orthorhombic NH$_{4}$At (Imm2, No. 44), (001)-plane biaxial strain: +2% by r2SCAN+D3(BJ) (remark: without LO-TO splitting) → highest optical phonon frequency at Γ 3430 1/cm
cubic NaCaCdP (F$\bar{4}$3m, No. 216) by HSE → volume 23.4 Å3/atom